DFT results

Q: What does ωB97M-V/SMD//B3LYP-D4 give for F⁻-induced Si–N bond scission in the SiBN model cluster Si(OH)3-NHBH2 in water (associative pathway, 3 additional explicit waters, etchant concentration 1 mol/L) (remark: this method missed its lab check)?
A: The ΔE_elec of the reactant complex vs. separated reactants is -61.6 kJ/mol, the electronic energy of the first saddle point (Si–F bond formation) measured from the separated reactants is -38.4 kJ/mol, the electronic energy of the adduct intermediate relative to the separated reactants is -49.7 kJ/mol, the relative electronic energy of transition state 2 (Si-N scission and H transfer, separated reactants as zero) is 23.5 kJ/mol and the electronic energy of the post-reactive complex measured from the reactants at infinite separation is -84.3 kJ/mol.

Q: What does ωB97M-V/SMD//B3LYP-D4 give for HF-induced splitting of GeH2(OH)-SGeH3 (GeS2 model cluster) at its Ge–S bond under aqueous conditions (associative pathway, 3 additional explicit waters, etchant concentration 1 mol/L) (remark: this method missed its lab check)?
A: The ΔE_elec of the reactant complex vs. separated reactants is -32.6 kJ/mol, the electronic energy of the first saddle point (Ge–F bond making with 2 H transfers) relative to the separated-reactant asymptote is 5.8 kJ/mol, the electronic energy of the adduct intermediate relative to the separated reactants is -2.8 kJ/mol, the relative electronic energy of transition state 2 (Ge-S scission and H transfer, separated reactants as zero) is 26.7 kJ/mol and the electronic energy of the post-reactive complex measured from the reactants at infinite separation is -16.6 kJ/mol.

Q: What does ωB97M-V/SMD//B3LYP-D4 give for Ge-H oxidation of the Ge model cluster Ge(GeH3)(OH)2-H by HO2⁻(aq) (extra explicit H2O: 3, etchant: 1 mol/L, reaction type: multistep oxidation) (remark: this method missed its lab check)?
A: The ΔE_elec of the reactant complex vs. separated reactants is -50.0 kJ/mol, the TS1 electronic energy relative to infinitely separated reactants (Ge-O bond forming, H transferring) is -28.9 kJ/mol, the electronic energy of the adduct intermediate relative to the separated reactants is -48.9 kJ/mol and the electronic energy of the post-reactive complex measured from the reactants at infinite separation is -437.7 kJ/mol.

Task: estimate the ωB97M-V/SMD//B3LYP-D4 result for Si-Si scission by H3PO4(aq) (Si model cluster: Si(OH)3-SiH3) (associative pathway, 3 additional explicit waters, etchant concentration 1 mol/L) (remark: this method missed its lab check).
Answer: ΔE_elec of the reactant complex vs. separated reactants -51.6 kJ/mol, electronic energy of the adduct intermediate relative to the separated reactants -14.0 kJ/mol, electronic energy of the second transition state relative to the separated reactants (Si-Si breaks and 3 H transfers) 35.7 kJ/mol and electronic energy of the post-reactive complex measured from the reactants at infinite separation -157.8 kJ/mol

Q: What does ωB97M-V/SMD//B3LYP-D4 give for the aqueous cleavage of the Ta-O bond of TaO(OH)2-OTaO(OH)2 (a cluster model of Ta2O5) by NH2OH (by its O) (3 further explicit waters, etchant at 1 mol/L, a path on which the metal first binds the new group) (remark: this method missed its lab check; includes the metal's uptake of water; the metal may hold too few waters; forms with a further bridge, which can be much lower, were left out)?
A: The ΔE_elec of the reactant complex vs. separated reactants is -122.6 kJ/mol, the TS1 electronic energy relative to infinitely separated reactants (Ta-O bond forming, H transferring) is -119.8 kJ/mol, the electronic energy of the first intermediate (bond intact, new non-water ligand on the metal) relative to the separated reactants is -162.1 kJ/mol, the electronic energy of the hydrogen-transfer transition state (TS2) referenced to the infinitely separated reactants is -126.6 kJ/mol, the relative electronic energy of intermediate 2 with the bond uncleaved and a new ligand other than water at the metal center (separated reactants = 0) is -146.7 kJ/mol and the electronic energy change from the separated reactants to transition state 3 (Ta-O bond dissociation) is -104.4 kJ/mol.

Q: What does ωB97M-V/SMD//B3LYP-D4 give for F⁻-induced Si–O bond scission in the SiO2 model cluster Si(OSiH3)2F-OSiH3 in water (associative pathway, 3 additional explicit waters, etchant concentration 1 mol/L) (remark: this method missed its lab check)?
A: The ΔE_elec of the reactant complex vs. separated reactants is -50.5 kJ/mol, the electronic energy of the first saddle point (Si–F bond formation) measured from the separated reactants is -53.6 kJ/mol, the electronic energy of formation of the first intermediate (adduct) from the isolated reactants is -78.2 kJ/mol, the second-transition-state electronic energy ΔE measured from the isolated reactants (Si–O bond making) is -50.8 kJ/mol, the electronic energy of the second intermediate (adduct) relative to the isolated reactants is -60.9 kJ/mol and the electronic energy of TS3 (3 H transfers) relative to the separated reactants is -8.9 kJ/mol.

Task: estimate the ωB97M-V/SMD//B3LYP-D4 result for the oxidation of the Ge–Si bond in the SiGe cluster model GeH2(SiH3)-SiH3 by H2O2 in aqueous solution (extra explicit H2O: 3, etchant: 1 mol/L, reaction type: multistep oxidation) (remark: this method missed its lab check).
Answer: ΔE_elec of the reactant complex vs. separated reactants -20.1 kJ/mol, electronic energy of the first saddle point (Si–O bond making with 2 H transfers) relative to the separated-reactant asymptote 51.7 kJ/mol, electronic energy of the intermediate relative to the separated reactants (with the bond whole) 50.4 kJ/mol, electronic energy of the second transition state relative to the separated reactants (Ge-O forms, Ge-Si breaks, O-O breaks and 2 H transfers) 80.0 kJ/mol and electronic energy of the post-reactive complex measured from the reactants at infinite separation -450.9 kJ/mol

Q: What does ωB97M-V/SMD//B3LYP-D4 give for HF2⁻ attack on a Si(NH2)3-N(CH3)SiH3 cluster representing SiCN with Si–N bond rupture in aqueous medium (associative pathway, 3 additional explicit waters, etchant concentration 1 mol/L) (remark: this method missed its lab check)?
A: The ΔE_elec of the reactant complex vs. separated reactants is -52.0 kJ/mol, the electronic energy of the first saddle point (Si–F bond formation) measured from the separated reactants is -41.9 kJ/mol, the electronic energy of formation of the first intermediate (adduct) from the isolated reactants is -105.6 kJ/mol, the electronic energy of the hydrogen-transfer transition state (TS2) referenced to the infinitely separated reactants is -38.1 kJ/mol, the electronic energy of the second intermediate (adduct) relative to the isolated reactants is -42.3 kJ/mol and the TS3 electronic energy (H transfer, vs. free reactants) is -38.8 kJ/mol.

Q: What does ωB97M-V/SMD//B3LYP-D4 give for Si–N bond cleavage in the silicon nitride cluster model Si(NH2)2(OH)-NHSiH3 by two HF molecules in aqueous solution (3 additional explicit water molecules, 1 M preassociated etchant, associative pathway) (remark: this method missed its lab check)?
A: The ΔE_elec of the reactant complex vs. separated reactants is -74.1 kJ/mol, the electronic energy of the first saddle point (Si–F bond formation) measured from the separated reactants is -73.6 kJ/mol, the electronic energy of formation of the first intermediate (adduct) from the isolated reactants is -123.6 kJ/mol, the electronic energy of TS2 (3 H transfers) relative to the separated reactants is -102.9 kJ/mol, the electronic energy of the second intermediate (adduct) relative to the isolated reactants is -157.1 kJ/mol and the ΔE‡_elec (separated reactants → TS3, Si–F bond formation) is -128.1 kJ/mol.

Q: What does ωB97M-V/SMD//B3LYP-D4 give for the oxidation reaction between H2O2(aq) and the silicon-carbon bond of Si(OH)3-CH3 (cluster representation of a low-permittivity organosilicate) (extra explicit H2O: 3, etchant: 1 mol/L, reaction type: multistep oxidation) (remark: this method missed its lab check)?
A: The ΔE_elec of the reactant complex vs. separated reactants is -43.4 kJ/mol, the electronic energy of the first saddle point (Si–O bond making with 2 H transfers) relative to the separated-reactant asymptote is 45.7 kJ/mol, the electronic energy of the adduct intermediate relative to the separated reactants is 37.1 kJ/mol and the electronic energy of the post-reactive complex measured from the reactants at infinite separation is -383.9 kJ/mol.

Task: estimate the ωB97M-V/SMD//B3LYP-D4 result for the aqueous cleavage of the B-N bond of B(OH)2-NHSiH3 (a cluster model of SiBN) by water (3 further explicit waters, in pure water, associative path) (remark: this method missed its lab check).
Answer: ΔE_elec of the reactant complex vs. separated reactants -28.5 kJ/mol, electronic energy of the first saddle point (B–O bond formation) measured from the separated reactants 14.4 kJ/mol, electronic energy of formation of the first intermediate (adduct) from the isolated reactants 12.0 kJ/mol, electronic energy of TS2 (3 H transfers) relative to the separated reactants 38.5 kJ/mol, electronic energy of the second intermediate (adduct) relative to the isolated reactants -33.8 kJ/mol and electronic energy change from the separated reactants to transition state 3 (B-N bond dissociation) -19.4 kJ/mol

Q: What does ωB97M-V/SMD//B3LYP-D4 give for the aqueous cleavage of the Si-C bond of Si(OH)3-CH(SiH3)2 (a cluster model of SiC or SiCO) by F⁻ (3 further explicit waters, etchant at 1 mol/L, associative path) (remark: this method missed its lab check)?
A: The ΔE_elec of the reactant complex vs. separated reactants is -62.4 kJ/mol, the electronic energy of the first saddle point (Si–F bond formation) measured from the separated reactants is -36.0 kJ/mol, the electronic energy of the adduct intermediate relative to the separated reactants is -48.1 kJ/mol, the relative electronic energy of transition state 2 (Si-C scission and H transfer, separated reactants as zero) is 37.9 kJ/mol and the electronic energy of the post-reactive complex measured from the reactants at infinite separation is -116.7 kJ/mol.

Q: What does ωB97M-V/SMD//B3LYP-D4 give for the NH3-aided aqueous reaction of water with the GaN model cluster Ga(OH)2(H2O)-NHGa(OH)2(H2O) that breaks the Ga–N bond (3 extra explicit H2O, [etchant] = 1 M, hydrolysis pathway) (remark: this method missed its lab check; includes the metal's uptake of water; the metal may hold too few waters; forms with a further bridge, which can be much lower, were left out)?
A: The ΔE_elec of the reactant complex vs. separated reactants is -112.4 kJ/mol, the electronic energy change from isolated reactants to the transition state for gallium–nitrogen bond cleavage is -40.0 kJ/mol and the electronic energy of the post-reactive complex measured from the reactants at infinite separation is -112.8 kJ/mol.

Q: What does ωB97M-V/SMD//B3LYP-D4 give for HF2⁻-induced splitting of the Ge–N bond in the oxidized germanium nitride surface model Ge(OH)3-NHGe(OH)3 under aqueous conditions (associative pathway, 3 additional explicit waters, etchant concentration 1 mol/L) (remark: this method missed its lab check)?
A: The ΔE_elec of the reactant complex vs. separated reactants is -69.2 kJ/mol, the electronic energy of the first saddle point (Ge–F bond formation) measured from the separated reactants is -55.1 kJ/mol, the electronic energy of formation of the first intermediate (adduct) from the isolated reactants is -82.4 kJ/mol, the electronic energy of the hydrogen-transfer transition state (TS2) referenced to the infinitely separated reactants is -57.6 kJ/mol, the electronic energy of the second intermediate (adduct) relative to the isolated reactants is -111.7 kJ/mol and the electronic energy change from the separated reactants to transition state 3 (Ge-N bond dissociation) is -80.4 kJ/mol.

Q: What does ωB97M-V/SMD//B3LYP-D4 give for the aqueous oxidation of the Si-Si bond of SiH2(OH)-SiH2PH2 (a cluster model of phosphorus-doped silicon) by H2O2 (3 further explicit waters, etchant at 1 mol/L, multistep oxidation) (remark: this method missed its lab check)?
A: The ΔE_elec of the reactant complex vs. separated reactants is -34.7 kJ/mol, the TS1 electronic energy relative to infinitely separated reactants (Si-O bond forming, H transferring) is 19.2 kJ/mol, the electronic energy of formation of the first intermediate (adduct) from the isolated reactants is 18.1 kJ/mol, the electronic energy of TS2 (2 H transfers) relative to the separated reactants is 33.4 kJ/mol, the electronic energy of the second intermediate (adduct) relative to the isolated reactants is -14.4 kJ/mol and the electronic energy of the third transition state relative to the separated reactants (Si-O forms, Si-Si breaks, O-O breaks and 3 H transfers) is 38.1 kJ/mol.

Q: What does ωB97M-V/SMD//B3LYP-D4 give for the HF2⁻-induced splitting of the Si–N bond of the water-solvated silicon nitride cluster Si(NHSiH3)(NH2)2-NHSiH3 (associative pathway, 3 additional explicit waters, etchant concentration 1 mol/L) (remark: this method missed its lab check)?
A: The ΔE_elec of the reactant complex vs. separated reactants is -48.8 kJ/mol, the electronic energy of the first saddle point (Si–F bond formation) measured from the separated reactants is -46.8 kJ/mol, the electronic energy of formation of the first intermediate (adduct) from the isolated reactants is -111.1 kJ/mol, the electronic energy of TS2 (2 H transfers) relative to the separated reactants is -31.1 kJ/mol, the electronic energy of the second intermediate (adduct) relative to the isolated reactants is -41.9 kJ/mol and the electronic energy of the adduct (third intermediate) referenced to the infinitely separated reactants is -38.1 kJ/mol.